| Crystal | System | Method | Remark | Result |
|---|---|---|---|---|
| short-circuited metal-insulator-metal stack (metal: Rh(110), insulator: wurtzite Al0.67Sc0.33N(0001)) | monodomain ferroelectric 8 cation layers thick, fcc Rh strained to be commensurate with it, less abundant cation ordered into zigzag chains, sharp interfaces | RPBE on r²SCAN+rVV10 geometries | the same calculation in r2SCAN+rVV10 missed its lab check; the electrode is strained by up to 5.0%; includes any change in the interface's bonding | change in the electron barrier on polarization switching (pointing away from the electrode minus toward it) 0.86 eV |
| wurtzite-phase Al0.75Sc0.25N (0001) layer between two grounded Zr-terminated ZrN (111) contacts | 8-cation-layer film, minority cations ordered in zigzag chains, NaCl-type ZrN electrodes strained to the film's lattice, monodomain, sharp interfaces | PBEsol with a finer k-mesh on r²SCAN+rVV10 geometries | the same calculation in r2SCAN+rVV10 missed its lab check; a band edge is near the Fermi level in r2SCAN+rVV10, so carriers may spill into the film; includes any change in the interface's bonding | change in the electron barrier on polarization switching (pointing away from the electrode minus toward it) -1.07 eV |
| polar o-phase (Pca21) ZrO2(001) with IrAl(110) top and bottom contacts shorted together | MFM stack with abrupt interfaces, single-domain FE of 8 cation layers, CsCl-type IrAl strained to the FE lattice, P counted from nonpolar cubic fluorite | r²SCAN+rVV10 | this method missed its lab check; sensitive to the k-mesh; includes any change in the interface's bonding | change in the electron barrier on polarization switching (pointing away from the electrode minus toward it) -0.11 eV; change in the electron barrier on polarization switching (pointing away from the electrode minus toward it, scaled to a thick film) -0.11 eV; effective screening length -0.009 Å |
| wurtzite-phase AlN (0001) layer between two grounded Si-terminated NiSi2 (001) contacts | 8 cation monolayers, fluorite-structured NiSi2 epitaxially strained to the film, atomically sharp interfaces, single domain | r²SCAN+rVV10 | this method missed its lab check; an electrode reconstructed; includes any change in the interface's bonding | change in the electron barrier on polarization switching (pointing away from the electrode minus toward it) -0.75 eV; change in the electron barrier on polarization switching (pointing away from the electrode minus toward it, scaled to a thick film) -0.73 eV; effective screening length -0.024 Å |
| short-circuited ZrB2(0001)/ZrO2(001)/ZrB2(0001) capacitor with a polar Pca2_1 film and B-terminated electrodes | MFM stack with abrupt interfaces, single-domain FE of 8 cation layers, AlB2-type ZrB2 strained to the FE lattice, P counted from nonpolar cubic fluorite | TASK on r²SCAN+rVV10 geometries | the same calculation in r2SCAN+rVV10 missed its lab check; includes any change in the interface's bonding | change in the electron barrier on polarization switching (pointing away from the electrode minus toward it) -0.18 eV |
| wurtzite-phase Al0.67Sc0.33N (0001) layer between two grounded Al-terminated RhAl (001) contacts | 8 cation layers, cation-ordered alloy with the minority species in zigzag chains, CsCl-structured RhAl strained into lattice match with the film, sharp-interface monodomain model | TASK on r²SCAN+rVV10 geometries | the same calculation in r2SCAN+rVV10 missed its lab check; the electrode is strained by up to 5.3%; includes any change in the interface's bonding | change in the electron barrier on polarization switching (pointing away from the electrode minus toward it) -1.27 eV |
| wurtzite-phase Al0.67Sc0.33N (0001) layer between two grounded N-terminated TaN (111) contacts | 8-cation-layer film, minority cations ordered in zigzag chains, NaCl-type TaN electrodes strained to the film's lattice, monodomain, sharp interfaces | RPBE on r²SCAN+rVV10 geometries | the same calculation in r2SCAN+rVV10 missed its lab check; the electrode is strained by up to 5.4%; an electrode reconstructed; includes any change in the interface's bonding | change in the electron barrier on polarization switching (pointing away from the electrode minus toward it) 0.06 eV |
| a shorted capacitor of tetragonal (P4mm) BaTiO3 (001) between Ir(001) electrodes | 17 cation planes thick, ending in BaO, fcc Ir strained to fit the film, abrupt single-domain model | r²SCAN+rVV10 | this method missed its lab check; carriers spilled into the film in r2SCAN+rVV10, so barriers and fields reflect a pinned band edge, not the interface; includes any change in the interface's bonding | change in the electron barrier on polarization switching (pointing away from the electrode minus toward it) -1.09 eV; change in the electron barrier on polarization switching (pointing away from the electrode minus toward it, scaled to a thick film) -0.86 eV; effective screening length -0.110 Å |
| a shorted capacitor of polar (Pca21) HfO2 (001) between VO2-ended SrVO3(001) electrodes | 8 cation planes thick, cubic perovskite SrVO3 strained to fit the film, abrupt single-domain model, polarization counted from cubic fluorite | LDA on r²SCAN+rVV10 geometries | the same calculation in r2SCAN+rVV10 missed its lab check; the electrode is strained by up to 7.2%; an electrode reconstructed; sensitive to spin; includes any change in the interface's bonding | change in the electron barrier on polarization switching (pointing away from the electrode minus toward it) -0.56 eV |
| a shorted capacitor of wurtzite AlN (0001) between Co(0001) electrodes | 8 cation planes thick, hcp Co strained to fit the film, abrupt single-domain model | PBEsol with a finer k-mesh on r²SCAN+rVV10 geometries | the same calculation in r2SCAN+rVV10 missed its lab check; an electrode reconstructed; includes any change in the interface's bonding | change in the electron barrier on polarization switching (pointing away from the electrode minus toward it) -0.09 eV |
| a shorted capacitor of wurtzite Al0.67Sc0.33N (0001) between Pt(111) electrodes | 8 cation planes thick, ordered alloy with zigzag chains of the rarer cation, fcc Pt strained to fit the film, single domain, with 1 N added for each outermost cation at its top interface, at the top electrode | r²SCAN+rVV10 | this method missed its lab check; an interface reacted; includes any change in the interface's bonding | change in the electron barrier on polarization switching (pointing away from the electrode minus toward it) 0.50 eV; change in the electron barrier on polarization switching (pointing away from the electrode minus toward it, scaled to a thick film) 0.50 eV; effective screening length 0.021 Å |
| polar tetragonal (P4mm) BaTiO3(001) slab between the (001) faces of two short-circuited platinum electrodes | 13 cation planes thick, ending in TiO2, fcc Pt strained to fit the film, abrupt single-domain model | PBEsol on r²SCAN+rVV10 geometries | the same calculation in r2SCAN+rVV10 missed its lab check; carriers spilled into the film in r2SCAN+rVV10, so barriers and fields reflect a pinned band edge, not the interface; includes any change in the interface's bonding | change in the electron barrier on polarization switching (pointing away from the electrode minus toward it) 0.47 eV |
| a shorted capacitor of polar (Pca21) Hf0.5Zr0.5O2 (111) between Ru(0001) electrodes | 6 cation planes thick, ordered alloy, hcp Ru strained to fit the film, abrupt single-domain model, polarization counted from cubic fluorite, with 1/4 O removed for each outermost cation at its top interface, at the bottom electrode | LDA on r²SCAN+rVV10 geometries | the same calculation in r2SCAN+rVV10 missed its lab check; includes any change in the interface's bonding | change in the electron barrier on polarization switching (pointing away from the electrode minus toward it) -0.21 eV |
| a shorted capacitor of tetragonal (P4mm) PbTiO3 (001) between RuO2-ended SrRuO3(001) electrodes | 9 cation planes thick, ending in PbO, cubic perovskite SrRuO3 strained to fit the film, abrupt single-domain model | RPBE on r²SCAN+rVV10 geometries | the same calculation in r2SCAN+rVV10 missed its lab check; the film is so thin that its interfaces distort its middle; a band edge may be pinned at the Fermi level; includes any change in the interface's bonding | change in the electron barrier on polarization switching (pointing away from the electrode minus toward it) 0.57 eV |
| polar tetragonal (P4mm) KNbO3(001) slab between the (001) faces of two short-circuited rhodium electrodes | 17 cation planes thick, ending in KO, fcc Rh strained to fit the film, abrupt single-domain model | LDA on r²SCAN+rVV10 geometries | the same calculation in r2SCAN+rVV10 missed its lab check; a band edge is near the Fermi level in r2SCAN+rVV10, so carriers may spill into the film; includes any change in the interface's bonding | change in the electron barrier on polarization switching (pointing away from the electrode minus toward it) 0.57 eV |
| shorted metal-ferroelectric-metal structure of Pca2_1 HfO2(001) with Pt(111) as top and bottom electrodes | 8-cation-layer monodomain film, abrupt interfaces, face-centered cubic platinum strained to match, cubic fluorite as the polarization reference | RPBE on r²SCAN+rVV10 geometries | the same calculation in r2SCAN+rVV10 missed its lab check; the electrode is strained by up to 6.2%; an electrode reconstructed; includes any change in the interface's bonding | change in the electron barrier on polarization switching (pointing away from the electrode minus toward it) -0.24 eV |